Simulation summary

the non-polar Pbcn phase of Hf0.75Zr0.25O2 with 6.25% of the cations replaced by La and 1.56% of the O sites vacant for charge compensation (relaxed lattice parameters and positions (zero stress), one Hf23Zr7La2O63 SQS, no configurational averaging) was studied in r²SCAN (remark: not checked against measurements), where its energy referenced to the polar Pca21 structure equals 48.6 meV per formula unit.
ZrO2, tetragonal, S.G. P42/nmc, cation sites 6.25% Ge and 6.25% Ti (relaxed lattice parameters and positions (zero stress), one Zr28Ge2Ti2O64 SQS, no configurational averaging) was studied in r2SCAN+rVV10 (remark: this method missed its lab check; the polar phase is strongly distorted), where its energy referenced to the polar Pca21 structure equals -18.5 meV per formula unit.
monoclinic HfO2 (P21/c) alloyed with Sc and P at 3.12% and 3.12% of the metal sites, respectively (relaxed lattice parameters and positions (zero stress), one Hf30ScPO64 SQS, no configurational averaging) was studied in HSE06 on r2SCAN+rVV10 geometries (remark: not checked against measurements), where its energy referenced to the polar Pca21 structure equals -73.2 meV per formula unit.
Within r2SCAN+rVV10, non-polar orthorhombic HfO2 (space group Pbcn) co-doped with 3.12 cat.% Ca and 3.12 cat.% Mo (relaxed lattice parameters and positions (zero stress), one Hf30CaMoO64 SQS, no configurational averaging) (remark: not checked against measurements) is found to have an energy referenced to the polar Pca21 structure of 56.7 meV per formula unit.
non-polar orthorhombic (Pbcn) HfO2 with S on 1.56% of the anion sites (fully relaxed Hf32O63S supercell) was studied in r2SCAN+rVV10 (remark: not checked against measurements), where its energy referenced to the polar Pca21 structure equals 48.5 meV per formula unit.
monoclinic (P21/c) Hf0.25Zr0.75O2 with Gd on 6.25% of the cation sites and compensating vacancies on 1.56% of the O sites (stress-free, one quasi-random Zr23Hf7Gd2O63 cell) was studied in HSE06 on r2SCAN+rVV10 geometries (remark: not checked against measurements), where its energy referenced to the polar Pca21 structure equals -56.4 meV per formula unit.
Within GGA-PBEsol, cation-anion co-doped HfO2 (La on 3.12% of metal sites, H on 1.56% of anion sites) in the antipolar orthorhombic Pbca phase (relaxed lattice parameters and positions (zero stress), one Hf31LaO63H SQS, no configurational averaging) (remark: not checked against measurements) is found to have an energy referenced to the polar Pca21 structure of -13.3 meV per formula unit.
Within HSE06 on r2SCAN+rVV10 geometries, barium and niobium co-doped HfO2, antipolar orthorhombic phase (Pbca), at 6.25% and 12.5% of cation sites, respectively (relaxed lattice parameters and positions (zero stress), one Hf26Nb4Ba2O64 SQS, no configurational averaging) (remark: not checked against measurements) is found to have an energy referenced to the polar Pca21 structure of -15.6 meV per formula unit.
P21/c ZrO2 with Se substituting for 3.12% of the anions (fully relaxed Zr32O62Se2 supercell) was studied in HSE06 on r2SCAN+rVV10 geometries (remark: not checked against measurements), where its energy referenced to the polar Pca21 structure equals -69.6 meV per formula unit.
tetragonal (P42/nmc) Hf0.5Zr0.5O2 with Li on 6.25% of the cation sites and compensating vacancies on 4.69% of the O sites (stress-free, one quasi-random Hf15Zr15Li2O61 cell) was studied in GGA-PBEsol (remark: the same calculation in r2SCAN+rVV10 missed its lab check; the polar phase is strongly distorted; the tetragonal cell is distorted, and is tetragonal only on average; nearer to cubic than to tetragonal), where its energy referenced to the polar Pca21 structure equals -30.6 meV per formula unit.
ZrO2, tetragonal, S.G. P42/nmc, cation sites 6.25% Mg and 6.25% Mo (relaxed lattice parameters and positions (zero stress), one Zr28Mg2Mo2O64 SQS, no configurational averaging) was studied in r²SCAN (remark: the same calculation in r2SCAN+rVV10 missed its lab check), where its energy referenced to the polar Pca21 structure equals -1.1 meV per formula unit.
non-polar orthorhombic (Pbcn) Hf0.5Zr0.5O2 with Sc on 6.25% of the cation sites and W on 3.12% of the cation sites (stress-free, one quasi-random Zr15Hf14Sc2WO64 cell) was studied in r2SCAN+rVV10 (remark: not checked against measurements), where its energy referenced to the polar Pca21 structure equals 73.1 meV per formula unit.
Within DFT-LDA, yttrium and tungsten co-doped HfO2, antipolar orthorhombic phase (Pbca), at 6.25% and 3.12% of cation sites, respectively (relaxed lattice parameters and positions (zero stress), one Hf29Y2WO64 SQS, no configurational averaging) (remark: not checked against measurements) is found to have an energy referenced to the polar Pca21 structure of -18.9 meV per formula unit.
Within DFT-LDA, monoclinic (P21/c) Hf0.5Zr0.5O2 with Si on 6.25% of the cation sites and Ce on 6.25% of the cation sites (stress-free, one quasi-random Hf14Zr14Si2Ce2O64 cell) (remark: not checked against measurements; the monoclinic phase is strongly distorted) is found to have an energy referenced to the polar Pca21 structure of -31.8 meV per formula unit.
Within r²SCAN, zinc and tungsten co-doped ZrO2, antipolar orthorhombic phase (Pbca), at 6.25% and 6.25% of cation sites, respectively (relaxed lattice parameters and positions (zero stress), one Zr28Zn2W2O64 SQS, no configurational averaging) (remark: not checked against measurements) is found to have an energy referenced to the polar Pca21 structure of -0.8 meV per formula unit.
the antipolar Pbca phase of HfO2 with 12.5% of the cations replaced by Al, another 6.25% by Si and 3.12% of the O atoms removed for charge compensation (relaxed lattice parameters and positions (zero stress), one Hf26Al4Si2O62 SQS, no configurational averaging) was studied in DFT-LDA (remark: not checked against measurements), where its energy referenced to the polar Pca21 structure equals -24.5 meV per formula unit.
tetragonal (P42/nmc) Hf0.5Zr0.5O2:Ho with Ho at a cation-site fraction of 6.25% and compensating V_O at an O-site fraction of 1.56% (relaxed lattice parameters and positions (zero stress), one Hf15Zr15Ho2O63 SQS, no configurational averaging) was studied in r2SCAN+rVV10 (remark: this method missed its lab check), where its energy referenced to the polar Pca21 structure equals 19.3 meV per formula unit.
monoclinic HfO2 (P21/c) alloyed with Sc and Mo at 12.5% and 6.25% of the metal sites, respectively (relaxed lattice parameters and positions (zero stress), one Hf26Sc4Mo2O64 SQS, no configurational averaging) was studied in r2SCAN+rVV10 (remark: not checked against measurements), where its energy referenced to the polar Pca21 structure equals -48.0 meV per formula unit.
C-doped m-Hf0.5Zr0.5O2 (P21/c), 3.12% of anion sites substituted, with 3.12% compensating O vacancies (relaxed lattice parameters and positions (zero stress), one Hf16Zr16C2O60 SQS, no configurational averaging) was studied in HSE06 on r2SCAN+rVV10 geometries (remark: not checked against measurements), where its energy referenced to the polar Pca21 structure equals -61.5 meV per formula unit.
monoclinic ZrO2 (P21/c) alloyed with Ba and Ta at 6.25% and 12.5% of the metal sites, respectively (relaxed lattice parameters and positions (zero stress), one Zr26Ta4Ba2O64 SQS, no configurational averaging) was studied in DFT-LDA (remark: not checked against measurements), where its energy referenced to the polar Pca21 structure equals -42.0 meV per formula unit.
Ge-doped antipolar orthorhombic Pbca Hf0.25Zr0.75O2 with 3.12% of the cation sites occupied by Ge (relaxed lattice parameters and positions (zero stress), one Zr24Hf7GeO64 SQS, no configurational averaging) was studied in HSE06 on r2SCAN+rVV10 geometries (remark: not checked against measurements), where its energy referenced to the polar Pca21 structure equals 8.8 meV per formula unit.
Within r2SCAN+rVV10, monoclinic (P21/c) ZrO2 with Zn on 6.25% of the cation sites and Mo on 6.25% of the cation sites (stress-free, one quasi-random Zr28Zn2Mo2O64 cell) (remark: not checked against measurements) is found to have an energy referenced to the polar Pca21 structure of -26.8 meV per formula unit.
Within HSE06 on r2SCAN+rVV10 geometries, cation-anion co-doped ZrO2 (V on 3.12% of metal sites, N on 1.56% of anion sites) in the antipolar orthorhombic Pbca phase (relaxed lattice parameters and positions (zero stress), one Zr31VO63N SQS, no configurational averaging) (remark: not checked against measurements) is found to have an energy referenced to the polar Pca21 structure of 2.1 meV per formula unit.
Within r2SCAN+rVV10, antipolar o-HfO2 (Pbca) with 6.25% K cation substitution compensated by 4.69% vacancies on the O sublattice (relaxed lattice parameters and positions (zero stress), one Hf30K2O61 SQS, no configurational averaging) (remark: not checked against measurements; the polar phase is strongly distorted) is found to have an energy referenced to the polar Pca21 structure of -30.9 meV per formula unit.